Computed values

[GGA-PBEsol] HfZr5Sn2Ge (Amm2): near-Fermi-level density of states (DOS, window half-width ≈ 0.4 eV) = 0.612 states/eV per atom, ΔE_mix vs. P-62m Hf6Sn2Ge and P-62m Zr6Sn2Ge = -12.87 meV atom⁻¹
[SOGGA] Nb3S4 (#176), substitutional rhenium on the niobium site, 1 out of 12: near-Fermi-level density of states (DOS, window half-width ≈ 0.4 eV) = 0.320 states/eV per atom
[r²SCAN] MgPdAg4Au2 (Fmmm): near-Fermi-level density of states (DOS, window half-width ≈ 0.4 eV) = 0.315 states/eV per atom, ΔE_mix vs. I4/mmm MgPdAu6 and I4/mmm MgPdAg6 = -1.995 meV atom⁻¹
[optPBE-vdW] D022 TiAl3: near-Fermi-level density of states (DOS, window half-width ≈ 0.4 eV) = 0.462 states/eV per atom